Relaxed structures from a DFT study of these cases:
- P on Si's site with added H near the interface of SiO2 on the polar faces of 4H-SiC
- P on Si's site near the interface of SiO2 on the polar faces of 4H-SiC

They can include metastable forms and reference structures, such as a clean host or a free molecule. Learned potentials proposed many of the starting structures, and made any amorphous part.

A periodic cell (C91H9O63PSi119), relaxed in r2SCAN:
283
Lattice="11.0972 0 0 -0.4268 11.089 0 -0.8096 0.6209 25.9901" pbc="T T T"
C 4.061 4.631 0.499
C 4.933 1.631 0.64
C 3.172 7.621 0.622
C 7.962 1.037 0.728
C 0.972 5.297 0.721
C 6.158 6.858 0.693
C 8.276 9.023 0.694
C 10.851 0.107 0.756
C 1.887 2.378 0.752
C 10.014 3.047 0.778
C 7.033 3.885 0.77
C 9.184 6.062 0.809
C 0.184 8.284 0.796
C 5.305 9.811 0.776
C 2.318 10.556 0.751
Si 3.626 2.894 1.227
Si 2.755 5.849 1.164
Si 6.597 2.17 1.34
Si 5.738 5.125 1.287
Si 7.854 7.317 1.345
Si 4.878 8.081 1.327
Si 1.896 8.814 1.336
Si 7.034 10.317 1.263
Si 1.46 0.657 1.372
Si 0.606 3.575 1.376
Si 8.738 4.313 1.383
Si -0.225 6.581 1.428
Si 9.984 9.495 1.369
Si 4.034 11.038 1.354
Si 9.634 1.36 1.487
C 2.752 5.838 3.12
C 6.595 2.146 3.229
C 3.621 2.893 3.157
C 5.729 5.106 3.189
C 7.877 7.314 3.228
C 4.88 8.066 3.211
C 1.906 8.8 3.225
C 7.035 10.306 3.185
C 4.036 11.031 3.234
C 1.47 0.663 3.253
C 9.603 1.383 3.323
C 0.62 3.604 3.256
C 8.736 4.351 3.256
C -0.22 6.566 3.282
C 10.001 9.516 3.252
Si 5.311 3.381 3.837
Si 2.342 4.12 3.815
Si 7.439 5.589 3.849
Si 4.45 6.335 3.818
Si 1.498 7.067 3.845
Si 6.593 8.566 3.831
Si 6.172 0.424 3.855
Si 3.186 1.173 3.85
Si 0.211 1.89 3.914
Si 8.299 2.627 3.885
Si 10.446 4.838 3.886
Si 9.583 7.799 3.882
Si 3.608 9.301 3.859
Si 0.62 10.021 3.873
Si 8.727 10.746 3.892
C 6.172 0.412 5.749
C 5.315 3.374 5.741
C 2.345 4.119 5.729
C 7.444 5.59 5.742
C 4.456 6.337 5.725
C 1.495 7.067 5.743
C 6.592 8.56 5.732
C 3.186 1.167 5.755
C 0.202 1.891 5.79
C 8.298 2.626 5.767
C 10.444 4.843 5.765
C 9.586 7.802 5.765
C 3.61 9.298 5.755
C 0.624 10.024 5.769
C 8.726 10.749 5.774
Si 1.484 0.663 6.4
Si 9.579 1.389 6.386
Si 6.588 2.131 6.378
Si 3.615 2.887 6.383
Si 0.641 3.622 6.378
Si 8.729 4.355 6.371
Si 5.732 5.105 6.359
Si 2.764 5.838 6.379
Si -0.215 6.573 6.368
Si 7.867 7.322 6.361
Si 4.887 8.061 6.369
Si 1.91 8.792 6.386
Si 10.013 9.526 6.395
Si 7.017 10.273 6.392
Si 4.039 11.02 6.388
C 8.732 4.354 8.249
C 5.73 5.107 8.245
C -0.212 6.578 8.245
C 7.865 7.329 8.238
C 1.483 0.666 8.29
C 9.577 1.386 8.26
C 6.585 2.12 8.264
C 3.616 2.881 8.284
C 0.645 3.623 8.256
C 2.761 5.836 8.278
C 4.89 8.059 8.266
C 1.91 8.792 8.277
C 10.015 9.531 8.28
C 7.016 10.275 8.283
C 4.038 11.015 8.286
Si 6.994 3.852 8.844
Si 9.164 6.11 8.83
Si 7.875 0.907 8.926
Si 4.885 1.646 8.943
Si 1.912 2.397 8.924
Si 10.039 3.103 8.852
Si 4.037 4.604 8.918
Si 1.052 5.341 8.909
Si 6.168 6.827 8.892
Si 3.192 7.561 8.915
Si 0.201 8.296 8.901
Si 8.299 9.045 8.902
Si 5.314 9.78 8.925
Si 2.335 10.518 8.916
Si -0.66 11.263 8.908
C 10.048 3.093 10.713
C 6.985 3.841 10.697
C 9.163 6.117 10.682
C 7.877 0.903 10.844
C 1.909 2.406 10.831
C 4.04 4.605 10.826
C 1.047 5.338 10.818
C 6.173 6.827 10.794
C 3.197 7.561 10.822
C 0.198 8.29 10.792
C 8.303 9.047 10.795
C 5.315 9.779 10.831
C 2.332 10.519 10.806
C -0.663 11.272 10.8
C 4.881 1.644 10.874
Si 8.73 4.352 11.114
Si 1.477 0.671 11.413
Si 5.773 5.087 11.402
Si 2.759 5.836 11.449
Si -0.257 6.559 11.405
Si 7.891 7.312 11.383
Si 1.902 8.793 11.422
Si 10.02 9.541 11.398
Si 9.587 1.421 11.454
Si 6.609 2.151 11.463
Si 3.602 2.897 11.505
Si 0.602 3.616 11.459
Si 4.907 8.061 11.464
Si 7.022 10.25 11.485
Si 4.027 10.99 11.488
C 8.734 4.338 12.839
C 1.485 0.674 13.271
C 5.813 5.072 13.288
C 2.765 5.846 13.344
C -0.29 6.533 13.314
C 7.928 7.278 13.28
C 1.886 8.786 13.298
C 10.031 9.561 13.267
C 9.584 1.448 13.42
C 6.625 2.15 13.395
C 0.56 3.618 13.413
C 4.921 8.042 13.405
C 7.019 10.187 13.39
C 4.024 10.968 13.413
C 3.584 2.916 13.47
Si 7.635 5.435 13.827
Si 8.356 2.87 13.888
Si 10.193 4.787 13.865
Si 4.519 6.266 13.934
Si 1.422 7.065 13.903
Si 9.612 7.835 13.861
Si 0.631 10.044 13.892
Si 8.736 10.774 13.932
Si 6.182 0.384 13.989
Si 3.171 1.141 13.973
Si 0.225 1.865 13.996
Si 5.352 3.391 13.973
Si 3.56 9.21 14.043
Si 2.237 4.189 14.051
P 6.64 8.267 14.158
H 6.385 7.076 14.937
C 8.723 4.4 15.164
H 1.282 7.135 15.354
O 9.533 7.991 15.494
O 0.694 10.206 15.54
O 6.032 0.452 15.602
O 2.965 1.027 15.605
O 5.508 3.591 15.609
O 4.581 6.055 15.57
O 8.886 10.625 15.577
O 0.436 1.657 15.658
O 1.965 4.485 15.666
O 3.328 8.912 15.658
O 7.056 8.85 15.657
Si 1.538 0.545 16.23
H 8.703 4.44 16.25
Si 8.596 9.14 16.168
Si 5.117 4.858 16.535
H 10.386 1.754 17.083
Si 2.372 5.111 17.117
Si 3.078 8.227 17.127
Si 6.201 0.784 17.158
O 2.433 6.731 17.154
O 7.438 1.81 17.317
O 3.832 4.489 17.445
O 6.216 5.282 17.639
O 8.84 9.039 17.737
O 4.87 1.505 17.754
O 4.553 8.184 17.779
O 1.224 11.504 17.832
O 6.055 10.45 17.894
O 10.008 1.556 17.952
O 2.095 9.105 18.071
O 1.461 4.556 18.336
Si 8.599 2.182 18.381
O 8.714 3.807 18.504
Si 5.581 9.085 18.63
O 8.968 6.519 18.683
Si 8.422 8.03 18.933
Si 1.484 10.326 18.945
O 6.809 8.103 18.996
Si 4.544 2.234 19.169
Si 5.861 5.062 19.248
O 2.975 2.591 19.329
O 5.468 3.509 19.455
Si 8.699 5.114 19.465
Si 1.857 3.697 19.67
H 4.816 5.966 19.72
O 0.071 10.022 19.659
O 8.155 1.486 19.775
O 4.856 9.537 19.99
O 7.219 5.279 20.103
O 0.502 2.998 20.22
O 2.514 10.668 20.168
O 4.983 1.157 20.286
O 9.046 8.608 20.295
O 9.786 4.894 20.635
Si 4.067 10.761 20.67
Si -1.004 9.717 20.827
O 2.41 4.666 20.879
Si 8.661 1.191 21.277
Si -0.541 3.629 21.302
O 9.26 11.021 21.304
O 9.491 2.51 21.742
O 1.048 6.726 21.754
O -0.236 9.053 22.092
O 7.345 0.936 22.206
Si 1.637 5.27 22.176
O 4.521 10.668 22.224
O 0.385 4.253 22.501
Si 0.188 7.658 22.762
Si 5.622 11.525 23.067
O 9.961 6.809 23.202
O 2.526 5.523 23.507
O 5.219 1.573 23.83
O 8.834 4.462 24.095
O 1.136 7.925 24.054
O 4.096 3.7 24.215
O 9.771 2.032 24.314
O 5.08 5.987 24.306
O 3.935 8.178 24.264
O 6.676 8.245 24.273
O 2.393 10.116 24.331
O 8.709 10.375 24.326
O 6.162 10.654 24.303
O 0 11.233 24.328
O 2.619 1.582 24.361
Si 9.591 5.88 24.467
Si 3.674 5.178 24.601
Si 4.071 2.205 24.746
Si 5.321 7.51 24.815
Si 2.443 8.561 24.765
Si 7.316 9.669 24.83
Si 1.5 11.316 24.899
Si 9.634 11.624 24.881
Si 8.801 3.122 25.04
O 7.449 2.139 25.319
O -0.092 5.664 25.28
O 8.548 6.764 25.35
H 0.996 3.01 25.647
H 6.255 4.494 25.665
H -0.645 8.858 25.691
H 4.463 10.443 25.673

A periodic cell (C91H9O63PSi119, charge +1, net moment 1 μB), relaxed in r2SCAN:
283
Lattice="11.0972 0 0 -0.4268 11.089 0 -0.8096 0.6209 25.9901" pbc="T T T"
C 4.06 4.634 0.499
C 4.933 1.633 0.643
C 3.17 7.622 0.619
C 7.961 1.039 0.733
C 0.972 5.299 0.724
C 6.158 6.86 0.694
C 8.275 9.025 0.696
C 10.85 0.11 0.758
C 1.886 2.381 0.755
C 10.013 3.05 0.781
C 7.034 3.888 0.774
C 9.184 6.065 0.81
C 0.182 8.286 0.798
C 5.305 9.813 0.778
C 2.318 10.558 0.752
Si 3.626 2.898 1.226
Si 2.754 5.851 1.164
Si 6.597 2.174 1.341
Si 5.738 5.128 1.286
Si 7.853 7.318 1.344
Si 4.878 8.082 1.324
Si 1.896 8.815 1.333
Si 7.034 10.319 1.265
Si 1.458 0.66 1.37
Si 0.605 3.578 1.377
Si 8.738 4.315 1.386
Si -0.225 6.583 1.43
Si 9.982 9.497 1.369
Si 4.034 11.041 1.352
Si 9.633 1.363 1.489
C 2.751 5.841 3.127
C 6.597 2.151 3.233
C 3.621 2.898 3.16
C 5.731 5.109 3.193
C 7.877 7.315 3.232
C 4.881 8.068 3.214
C 1.906 8.801 3.225
C 7.036 10.31 3.192
C 4.037 11.034 3.235
C 1.468 0.668 3.253
C 9.602 1.388 3.328
C 0.618 3.608 3.261
C 8.736 4.354 3.264
C -0.222 6.568 3.287
C 9.999 9.519 3.256
Si 3.186 1.177 3.843
Si 5.312 3.385 3.836
Si 2.338 4.123 3.817
Si 4.451 6.336 3.819
Si 1.495 7.069 3.846
Si 6.596 8.567 3.831
Si 6.173 0.43 3.854
Si 0.21 1.895 3.915
Si 8.3 2.632 3.889
Si 10.445 4.842 3.891
Si 7.44 5.591 3.853
Si 9.582 7.801 3.882
Si 3.608 9.304 3.852
Si 0.621 10.024 3.866
Si 8.729 10.753 3.893
C 3.187 1.171 5.748
C 5.316 3.379 5.744
C 2.338 4.122 5.738
C 4.459 6.335 5.732
C 6.598 8.56 5.74
C 3.611 9.301 5.75
C 6.175 0.423 5.755
C 0.202 1.897 5.796
C 8.3 2.634 5.78
C 10.441 4.847 5.78
C 7.446 5.592 5.755
C 1.489 7.069 5.751
C 9.586 7.805 5.771
C 0.626 10.027 5.763
C 8.73 10.761 5.782
Si 1.486 0.666 6.386
Si 9.584 1.404 6.395
Si 6.59 2.146 6.386
Si 3.614 2.89 6.372
Si 0.633 3.625 6.391
Si 8.729 4.361 6.387
Si 5.737 5.102 6.368
Si 2.762 5.841 6.373
Si -0.224 6.574 6.381
Si 7.874 7.319 6.369
Si 4.888 8.064 6.356
Si 1.91 8.796 6.374
Si 10.016 9.532 6.383
Si 7.019 10.28 6.382
Si 4.039 11.026 6.372
C 1.486 0.667 8.276
C 9.584 1.409 8.286
C 6.59 2.144 8.288
C 3.616 2.884 8.271
C 0.631 3.624 8.287
C 8.732 4.359 8.279
C 5.741 5.1 8.271
C 2.761 5.842 8.274
C -0.228 6.575 8.276
C 7.877 7.321 8.265
C 4.889 8.065 8.254
C 1.911 8.795 8.27
C 10.02 9.537 8.267
C 7.019 10.283 8.276
C 4.039 11.023 8.272
Si 7.877 0.918 8.912
Si 4.884 1.653 8.925
Si 1.917 2.395 8.906
Si 10.017 3.132 8.914
Si 7.027 3.867 8.904
Si 4.031 4.604 8.902
Si 1.056 5.348 8.91
Si 9.156 6.082 8.894
Si 6.162 6.833 8.874
Si 3.192 7.566 8.898
Si 0.202 8.301 8.889
Si 8.307 9.053 8.875
Si 5.311 9.788 8.894
Si 2.337 10.522 8.897
Si -0.652 11.266 8.89
C 7.884 0.921 10.826
C 1.924 2.397 10.803
C 10.022 3.128 10.829
C 7.032 3.864 10.808
C 4.029 4.606 10.805
C 1.056 5.346 10.816
C 9.144 6.075 10.803
C 6.159 6.838 10.768
C 3.199 7.572 10.817
C 0.203 8.295 10.781
C 8.309 9.062 10.766
C 5.311 9.791 10.806
C 2.335 10.522 10.789
C -0.649 11.266 10.775
C 4.883 1.649 10.851
Si 7.865 7.34 11.337
Si 1.484 0.672 11.393
Si 9.608 1.396 11.439
Si 0.645 3.61 11.435
Si 5.742 5.103 11.373
Si 2.764 5.848 11.44
Si -0.242 6.569 11.4
Si 4.905 8.073 11.42
Si 1.905 8.805 11.407
Si 10.03 9.543 11.373
Si 7.022 10.282 11.39
Si 6.6 2.149 11.459
Si 3.609 2.896 11.483
Si 8.736 4.339 11.45
Si 4.021 11.003 11.461
C 5.728 5.119 13.224
C 7.825 7.414 13.221
C 1.492 0.673 13.251
C 9.631 1.366 13.346
C 0.659 3.595 13.327
C -0.269 6.564 13.295
C 1.901 8.806 13.286
C 10.038 9.535 13.252
C 7.004 10.255 13.312
C 6.596 2.14 13.362
C 8.659 4.436 13.353
C 2.769 5.887 13.35
C 4.966 8.093 13.412
C 4.014 10.98 13.391
C 3.612 2.921 13.456
Si 7.376 5.689 13.848
Si 9.59 7.823 13.826
Si 5.367 3.42 13.948
Si 10.488 4.809 13.908
Si 4.509 6.316 13.925
Si 1.431 7.107 13.907
P 6.646 8.591 13.882
Si 0.638 10.052 13.879
Si 8.763 10.74 13.903
Si 6.131 0.426 13.977
Si 3.165 1.153 13.958
Si 0.238 1.87 13.968
Si 2.295 4.19 14.027
Si 3.555 9.247 14.049
Si 8.349 2.521 14.067
C 9.255 3.911 14.923
H 7.356 5.812 15.317
H 1.255 7.171 15.352
O 4.734 6.174 15.546
O 9.445 7.896 15.455
O 6.91 8.593 15.46
O 0.666 10.211 15.525
O 8.715 10.488 15.534
O 6.038 0.381 15.587
O 2.958 1.021 15.586
O 0.434 1.658 15.626
O 5.584 3.668 15.568
O 1.996 4.471 15.634
H 8.711 4.43 15.707
O 3.333 8.929 15.652
Si 8.44 8.994 16.102
Si 1.528 0.548 16.218
Si 5.189 4.934 16.512
H 10.377 1.79 17.068
Si 2.395 5.112 17.087
O 2.428 6.732 17.088
Si 3.068 8.228 17.12
Si 6.193 0.707 17.156
O 7.406 1.751 17.323
O 3.878 4.538 17.369
O 4.845 1.408 17.731
O 6.253 5.323 17.653
O 8.629 8.92 17.663
O 4.53 8.145 17.788
O 1.217 11.505 17.814
O 9.984 1.512 17.907
O 6.057 10.357 17.861
O 2.085 9.107 18.056
O 1.498 4.555 18.308
Si 8.584 2.145 18.361
O 8.702 3.773 18.445
O 8.924 6.47 18.671
Si 5.545 9.037 18.664
Si 8.345 7.96 18.942
Si 1.467 10.328 18.935
Si 4.546 2.193 19.127
O 6.738 8.034 19.089
Si 5.873 5.021 19.248
O 2.991 2.593 19.27
O 5.5 3.456 19.347
Si 8.694 5.052 19.445
Si 1.876 3.69 19.647
O 0.046 10.014 19.621
H 4.811 5.888 19.746
O 8.157 1.464 19.766
O 4.804 9.536 19.988
O 7.226 5.2 20.117
O 0.525 2.975 20.184
O 9.04 8.591 20.235
O 2.484 10.681 20.165
O 4.97 1.151 20.277
O 9.801 4.842 20.593
Si 4.035 10.766 20.679
Si 10.08 9.691 20.798
O 2.424 4.65 20.861
Si 8.659 1.166 21.27
Si -0.52 3.59 21.279
O 9.237 10.98 21.289
O 9.518 2.469 21.725
O 1.049 6.702 21.739
O -0.242 9.021 22.051
O 7.339 0.929 22.197
Si 1.646 5.25 22.163
O 4.504 10.675 22.225
O 0.4 4.222 22.475
Si 0.192 7.639 22.746
Si 5.617 11.524 23.066
O 9.966 6.795 23.196
O 2.528 5.509 23.496
O 5.222 1.573 23.833
O 1.142 7.924 24.033
O 8.834 4.462 24.097
O 4.105 3.701 24.219
O 9.768 2.034 24.314
O 5.079 5.989 24.306
O 3.937 8.181 24.263
O 6.68 8.243 24.275
O 2.391 10.118 24.331
O 8.707 10.377 24.328
O 6.158 10.649 24.298
O -0.001 11.235 24.328
O 2.62 1.585 24.364
Si 9.592 5.879 24.468
Si 3.675 5.178 24.598
Si 4.073 2.206 24.747
Si 5.322 7.511 24.814
Si 2.441 8.561 24.757
Si 7.316 9.669 24.83
Si 1.499 11.319 24.898
Si 9.632 11.626 24.882
Si 8.799 3.123 25.042
O 7.448 2.138 25.324
O -0.09 5.667 25.282
O 8.552 6.766 25.352
H 0.994 3.016 25.649
H 6.257 4.497 25.669
H -0.649 8.859 25.693
H 4.465 10.444 25.676

A periodic cell (C91H9O63PSi119), relaxed in r2SCAN:
283
Lattice="11.0972 0 0 -0.4268 11.089 0 -0.8096 0.6209 25.9901" pbc="T T T"
C 4.046 4.648 0.496
C 4.919 1.647 0.642
C 3.155 7.637 0.619
C 7.946 1.054 0.732
C 0.958 5.313 0.722
C 6.144 6.876 0.693
C 8.263 9.039 0.7
C 10.836 0.124 0.757
C 1.871 2.396 0.753
C 9.999 3.064 0.779
C 7.019 3.903 0.772
C 9.17 6.079 0.808
C 0.169 8.302 0.797
C 5.289 9.828 0.778
C 2.303 10.573 0.751
Si 3.612 2.912 1.227
Si 2.74 5.866 1.164
Si 6.582 2.188 1.343
Si 5.724 5.143 1.286
Si 7.84 7.333 1.346
Si 4.863 8.098 1.326
Si 1.882 8.831 1.335
Si 7.019 10.334 1.265
Si 1.445 0.675 1.372
Si 0.591 3.592 1.378
Si 8.724 4.33 1.385
Si -0.239 6.598 1.429
Si 9.969 9.512 1.372
Si 4.02 11.056 1.355
Si 9.619 1.378 1.49
C 2.736 5.857 3.122
C 6.581 2.166 3.231
C 3.606 2.914 3.157
C 5.715 5.125 3.189
C 7.862 7.331 3.229
C 4.864 8.085 3.211
C 1.891 8.819 3.224
C 7.021 10.326 3.188
C 4.021 11.05 3.234
C 1.454 0.683 3.253
C 9.588 1.403 3.325
C 0.604 3.623 3.258
C 8.722 4.37 3.259
C -0.236 6.585 3.284
C 9.986 9.536 3.254
Si 3.171 1.193 3.848
Si 5.296 3.401 3.837
Si 2.325 4.139 3.818
Si 4.435 6.354 3.818
Si 1.482 7.087 3.847
Si 6.579 8.584 3.831
Si 6.157 0.445 3.856
Si 0.196 1.911 3.917
Si 8.285 2.648 3.889
Si 10.431 4.858 3.891
Si 7.425 5.607 3.852
Si 9.568 7.818 3.883
Si 3.592 9.322 3.857
Si 0.606 10.041 3.872
Si 8.713 10.768 3.895
C 3.171 1.189 5.75
C 5.299 3.397 5.739
C 2.325 4.14 5.734
C 7.429 5.61 5.746
C 4.442 6.356 5.725
C 1.476 7.09 5.746
C 6.579 8.58 5.732
C 6.156 0.437 5.751
C 0.187 1.914 5.793
C 8.284 2.65 5.773
C 10.427 4.865 5.773
C 9.571 7.823 5.766
C 3.593 9.32 5.753
C 0.61 10.046 5.765
C 8.713 10.776 5.778
Si 1.47 0.684 6.396
Si 9.568 1.418 6.396
Si 6.573 2.159 6.381
Si 3.599 2.908 6.381
Si 0.621 3.643 6.392
Si 8.714 4.378 6.382
Si 5.718 5.123 6.363
Si 2.747 5.86 6.377
Si -0.235 6.594 6.376
Si 7.855 7.341 6.363
Si 4.87 8.083 6.36
Si 1.893 8.816 6.386
Si 10.001 9.549 6.391
Si 7.002 10.297 6.386
Si 4.021 11.045 6.384
C 7.855 7.347 8.245
C 1.469 0.687 8.279
C 9.567 1.42 8.275
C 6.571 2.154 8.269
C 3.601 2.902 8.277
C 0.622 3.644 8.277
C 8.716 4.379 8.263
C 5.717 5.123 8.252
C 2.744 5.863 8.272
C -0.235 6.599 8.257
C 4.872 8.084 8.253
C 1.893 8.818 8.279
C 10.005 9.555 8.273
C 7 10.301 8.274
C 4.019 11.043 8.283
Si 7.86 0.939 8.914
Si 4.873 1.674 8.942
Si 1.899 2.411 8.922
Si 10.01 3.142 8.899
Si 6.995 3.88 8.873
Si 4.013 4.624 8.909
Si 1.038 5.369 8.913
Si 9.146 6.119 8.86
Si 6.147 6.851 8.872
Si 3.174 7.587 8.908
Si 0.185 8.317 8.905
Si 8.29 9.073 8.881
Si 5.293 9.806 8.903
Si 2.314 10.547 8.923
Si -0.667 11.286 8.906
C 6.986 3.874 10.742
C 9.138 6.129 10.732
C 7.863 0.939 10.82
C 1.905 2.416 10.812
C 10.01 3.141 10.785
C 4.009 4.627 10.808
C 1.039 5.369 10.812
C 6.145 6.854 10.764
C 3.182 7.593 10.821
C 0.184 8.308 10.8
C 8.291 9.082 10.768
C 5.292 9.807 10.809
C 2.308 10.552 10.813
C -0.666 11.289 10.786
C 4.876 1.672 10.874
Si 8.699 4.392 11.296
Si 7.856 7.354 11.335
Si 0.623 3.633 11.447
Si 5.729 5.113 11.37
Si 2.745 5.869 11.449
Si -0.265 6.572 11.426
Si 4.891 8.087 11.426
Si 1.888 8.828 11.427
Si 10.015 9.567 11.391
Si 7.004 10.3 11.395
Si 1.449 0.71 11.467
Si 9.587 1.419 11.451
Si 6.603 2.175 11.48
Si 3.587 2.915 11.5
Si 4.002 11.022 11.48
C 8.666 4.429 13.089
C 5.741 5.117 13.226
C 7.825 7.397 13.226
C 1.424 0.738 13.322
C 9.555 1.388 13.338
C 0.641 3.66 13.309
C -0.305 6.541 13.336
C 1.881 8.822 13.299
C 10.02 9.558 13.267
C 6.988 10.252 13.31
C 6.631 2.174 13.42
C 2.768 5.909 13.357
C 4.958 8.098 13.413
C 4.002 11.002 13.4
C 3.593 2.939 13.463
Si 7.45 5.611 13.806
Si 9.585 7.833 13.836
Si 10.308 4.719 13.934
Si 4.519 6.319 13.925
Si 1.402 7.11 13.912
P 6.641 8.582 13.878
Si 0.622 10.099 13.897
Si 8.738 10.773 13.892
Si 6.131 0.446 13.978
Si 3.117 1.171 13.966
Si 8.444 2.783 13.983
Si 5.353 3.426 13.958
Si 2.257 4.212 14.007
Si 3.541 9.26 14.053
Si 0.026 2.08 14.216
C 9.755 3.424 15.198
H 7.54 5.617 15.286
H 1.254 7.187 15.359
O 4.765 6.183 15.549
O 9.441 7.928 15.464
O 6.902 8.592 15.459
O 8.68 10.518 15.534
O 6.056 0.375 15.592
O 3.008 0.996 15.605
O 5.558 3.662 15.582
O 1.982 4.477 15.63
O 0.705 10.166 15.555
O 3.344 8.934 15.665
O 0.479 1.591 15.785
Si 8.427 9.018 16.096
Si 1.596 0.493 16.249
H 9.858 3.423 16.273
Si 5.191 4.936 16.515
Si 2.393 5.105 17.074
O 2.438 6.723 17.084
Si 3.082 8.213 17.119
Si 6.215 0.699 17.155
H 10.456 1.625 17.196
O 7.446 1.726 17.313
O 3.878 4.545 17.377
O 6.253 5.313 17.666
O 8.619 8.929 17.662
O 4.88 1.407 17.754
O 4.545 8.132 17.793
O 6.07 10.349 17.866
O 1.305 11.457 17.852
O 9.997 1.439 18.032
O 2.108 9.052 18.104
O 1.5 4.554 18.308
Si 8.592 2.115 18.386
O 8.72 3.741 18.481
O 8.932 6.461 18.667
Si 5.558 9.027 18.662
Si 8.352 7.952 18.928
Si 1.499 10.283 18.968
Si 4.557 2.188 19.142
O 6.747 8.02 19.096
O 3.001 2.595 19.279
Si 5.879 5.016 19.255
O 5.504 3.452 19.378
Si 8.701 5.045 19.444
Si 1.884 3.693 19.642
O 0.061 9.996 19.636
O 8.098 1.463 19.789
H 4.822 5.884 19.763
O 4.831 9.532 19.995
O 7.236 5.197 20.121
O 0.537 2.977 20.188
O 9.047 8.578 20.228
O 2.494 10.627 20.22
O 4.953 1.143 20.303
O 9.809 4.849 20.599
Si 4.05 10.746 20.697
Si 10.075 9.686 20.793
O 2.423 4.658 20.861
Si 8.649 1.164 21.272
Si -0.516 3.59 21.273
O 9.224 10.974 21.277
O 9.525 2.463 21.713
O 1.04 6.706 21.742
O -0.259 9.027 22.062
O 7.348 0.935 22.228
Si 1.64 5.253 22.159
O 4.529 10.654 22.241
O 0.399 4.221 22.477
Si 0.181 7.644 22.747
Si 5.618 11.53 23.08
O 9.954 6.8 23.194
O 2.519 5.516 23.495
O 5.203 1.58 23.826
O 1.131 7.929 24.035
O 8.817 4.473 24.095
O 4.103 3.715 24.221
O 9.749 2.046 24.313
O 5.066 6.006 24.304
O 3.922 8.197 24.263
O 6.664 8.262 24.273
O 2.371 10.13 24.328
O 8.698 10.386 24.329
O 6.151 10.673 24.328
O -0.014 11.254 24.326
O 2.607 1.6 24.363
Si 9.577 5.889 24.467
Si 3.665 5.19 24.598
Si 4.062 2.218 24.747
Si 5.307 7.528 24.815
Si 2.426 8.574 24.758
Si 7.307 9.682 24.839
Si 1.485 11.335 24.898
Si 9.619 11.64 24.883
Si 8.783 3.136 25.042
O 7.429 2.156 25.323
O -0.106 5.678 25.281
O 8.537 6.779 25.348
H 0.979 3.029 25.647
H 6.242 4.511 25.667
H -0.662 8.876 25.691
H 4.447 10.46 25.675
